## WC [P-6m2], dissolved Mg, rich limits set by the pure elements or spontaneous vacancies, ignoring other compounds
RPBE on r2SCAN geometries results
remark: the same calculation in r2SCAN missed its lab check; may not be converged with the cell's size; this route is in doubt
equilibrium activation energy Q for diffusion via W vacancies in the W-rich limit, measured from its lowest-energy site: 8.78 eV
equilibrium Ea for W-vacancy-assisted diffusion from the ground-state site, C-rich: 8.37 eV

## WSi2 [I4/mmm], Ru dissolved, Δμi ≤ 0 and vacancy E_f ≥ 0 as the only bounds on the rich limits, no limits from other compounds
r2SCAN results
remark: this method missed its lab check; may not be converged with the cell's size; this route is in doubt
equilibrium activation energy Q for diffusion via W vacancies in the W-rich limit, measured from its lowest-energy site: 10.02 eV
equilibrium Ea for W-vacancy-assisted diffusion from the ground-state site, Si-rich: 9.08 eV